1. V_Mo with a neighbouring H adatom in free-standing 1L 2H-MoS2: rev-vdW-DF2 q at EF = E_VBM + Eg/2 0.00 e
2. Mo on Pt's site in free-standing monolayer 1T-PtSe2: hybrid DFT (HSE06) q at EF = E_VBM + Eg/2 0.00 e, highest stable charge state 1 e, minimum stable charge state -1 e